Compound, Symmetry, Functional, Volume per atom [Å3/atom]
Ca4MgTe3S2, Imm2, SevenNet-0 (machine-learned potential), 28.1